First-principles data

crystal  symmetry  theory  r2SCAN-based critical temperature within the isotropic Migdal–Eliashberg formalism [K]
ZrAl$_2$B$_4$  Immm  isotropic Eliashberg theory in r2SCAN  6.1